Simulation summary

Q: What does HSE06 give for tetragonal CuInSiSe4 [I-4, no. 82]?
A: The theoretical smallest valence-to-conduction band gap at the same k-point is 2.149 eV.

Q: What does mBEEF give for Pb3Sn3S4Se2 [P3m1] (remark: doubtful: the gap is so narrow that the bands may be crossed or inverted)?
A: The theoretical smallest valence-to-conduction band gap at the same k-point is 0.047 eV.